Simulation summary

HSE06 gives Ag2ZnO4 in #70 a computed min. direct gap of 1.83 eV and a computed band gap in the presence of spin-orbit coupling of 1.69 eV.
r2SCAN gives NaZr3N4 in #166 a total magnetic moment per atom of 0.00 μ_B/atom.
r2SCAN gives Pt2AuAl in #123 a crystallographic density Dx of 16.66 g/cc, a crystal binding energy relative to isolated atoms of 5.25 eV atom⁻¹ and a density of states at the Fermi energy of 0.236 per eV per atom.
HSE06 gives TaAg3Po4 in #215 a computed min. direct gap of 2.02 eV and a computed band gap in the presence of spin-orbit coupling of 1.21 eV.